[DFT-r2SCAN] a-InGaZnO4 (low density, 4.75 g/cc), O atom (bonded to 3 Ga; 2.79 Å from the defect) at an O vacancy (charge +2; the missing O was bonded to 2 Ga and 1 Zn; nearest metals Ga at 2.5 Å, Ga at 2.9 Å, Zn at 3.0 Å, Ga at 3.6 Å and In at 3.8 Å) (remark: not checked against measurements; a learned potential made the glass; without the cell's charged background, about 0.2 eV higher per unit of positive charge; with the core hole its sign may differ): O 1s binding energy shift in the initial-state approximation, relative to the O mean in the pristine film = 0.20 eV, ΔEB(O 1s, initial state) with respect to the same site in the defect-free cell = 0.76 eV